First-principles data

Within DFT-HSE06, PtCrO₄ [#65] is found to have a largest atomic moment of 1.74 μB, a magnetisation of 0.00 T and a lead of parallel spins over the best other order of -2 meV per magnetic atom.